DFT results

r2SCAN+rVV10 run on Se2Sr [I4/mcm] finished: heat of formation = -1.58 eV atom⁻¹
r2SCAN+rVV10 run on C14H12ClIN2O3 [P-1] finished: effective mass of electrons = 6.00 m₀